First-principles data

## Fe$_6$O$_{16}$SeSr$_4$ (Fmm2, #42)
PBE+U results
magnetic moment per atom: 0.0 μ_B/atom

## HfO$_9$Sr$_3$Ti$_2$ (P4/mmm, #123), +1% biaxial (100) strain at constant perpendicular cell length
r²SCAN results
conduction-band effective mass: 0.69 m_0